DFT results

According to transition-state theory on rev-vdW-DF2//r2SCAN+rVV10, the reaction [C6H6N]* + GaMe3 → Me* + [C6H6N]GaMe2 (GaMe3 = trimethylgallium) at a full inhibitor layer of aniline (bound by aniline → C6H6N* + ½ H2; 4.5 per nm²) on bare TiN(100) surface (1.78 nm² cell, gas at 10 Pa) (remark: not checked against measurements; a higher saddle may lie on the way; from a constrained structure, not a true saddle; with estimated vibrations) has a log10 of the rate constant of the reaction from the adsorbed state in s⁻¹ (250 °C) of -13.9.
At the transition-state theory on r2SCAN+rVV10 level, the reaction O-H* + TiBr4 → O-TiBr3* + HBr at a full inhibitor layer of (dimethylamino)trimethylsilane (bound by SiMe3(NMe2) + H* → SiC3H9* + C2H7N; 2.8 per nm²), less one molecule per cell, on amorphous SiO2 with 4.1 OH per nm² (1.45 nm² cell, gas at 10 Pa) (remark: not checked against measurements; one patch of a glass that a learned potential made; the slab has a lower form; with estimated vibrations) shows a log10 of the rate constant of desorption of the gaseous product in s⁻¹ (400 °C) of 13.1 and a log10 of the reaction probability per collision (400 °C) of -6.4.
According to transition-state theory on HSE06-D3(BJ)//r2SCAN+rVV10, the reaction O-H* + Ru(tmm)(CO)3 → O-Ru(CO)3(tmm·H)* (Ru(tmm)(CO)3 = tricarbonyl(trimethylenemethane)ruthenium) on (001)-oriented monoclinic HfO2 with an aminated surface of 3.8 NH2 bridges and 3.8 OH bridges per nm² (1.06 nm² cell, gas at 10 Pa) (remark: r2SCAN+rVV10 missed its lab check on sticking probabilities; a lower path may exist; a lower, reacted state exists; crowded by its periodic images; the slab has a lower form; with estimated vibrations) has a log10 of the rate constant of the reaction from the adsorbed state in s⁻¹ (250 °C) of -10.8.
According to transition-state theory on r2SCAN+rVV10, the reaction Ru(EtCp)2 → C14H17Ru* + H* (by C-H scission; Ru(EtCp)2 = bis(ethylcyclopentadienyl)ruthenium) at a full inhibitor layer of acetone (bound by acetone → C3H5O* + ½ H2; 4.4 per nm²) on bare Ru(0001) (1.57 nm² cell, gas at 10 Pa) (remark: not checked against measurements; a spectator ligand has slipped on or left its metal; an unconfirmed saddle; the inhibitors move aside, over an unknown barrier; with estimated vibrations) has a Arrhenius activation energy of the reaction from the adsorbed state (250 °C) of 2.67 eV, a log10 of the prefactor of the reaction from the adsorbed state in s⁻¹ (250 °C) of 12.8, a log10 of the rate constant of the reaction from the adsorbed state in s⁻¹ (250 °C) of -12.9, a log10 of the reverse rate constant in s⁻¹ (250 °C) of -1.6 and a log10 of the reaction probability per collision (250 °C) of -24.4.
At the r2SCAN+rVV10 level, the reaction [C5H14NSi]* + Si(OH)(OtBu)3 → OH* + [C5H14NSi]Si(OtBu)3* (Si(OH)(OtBu)3 = tris(tert-butoxy)(hydroxy)silane) at a full inhibitor layer of (dimethylamino)trimethylsilane (bound by SiMe3(NMe2) → SiC5H14N* + ½ H2; 2.0 per nm²), less one molecule per cell, on W (110), bare (1.48 nm² cell) (remark: not checked against measurements; from a constrained structure, not a true saddle) shows a transition-state energy (relative to the separated reactants) of 2.34 eV and an activation barrier (from the adsorbed state) of 3.76 eV.
According to transition-state theory on r2SCAN+rVV10, bis(ethylbenzene)molybdenum adsorbed on amorphous WO3 with 4.1 OH/nm² (model of the native oxide on W) (1.46 nm² cell, gas at 10 Pa) (remark: not checked against measurements; an electron probably moves on adsorption; one patch of a glass that a learned potential made; the adsorbed molecule is an ion) has a log10 of the equilibrium fractional coverage by the intact molecule, ignoring reactions (250 °C) of 0.0.